DFT results

Compound, Space group, System, Functional, Remark, Result
RbB3S5, P1, -, HISS+SOC, -, computed bandgap 4.1 eV
chalcopyrite CuGaSe2, -, -0.5% biaxial strain in the (100) plane, HSE06, -, lowest zone-center optical phonon frequency (negative if imaginary) 63.30 cm⁻¹
cubic Cu7AgP4, P-43m, -, PBEsol, -, volume per atom 14 Å3/atom
monoclinic LaY3Pd4O10, Pm, +2.4% biaxial strain in the (001) plane, PBEsol, doubtful, "orientationally averaged electronic relative permittivity εr,∞ 7.608; long-wavelength index of refraction (isotropic average) 2.758"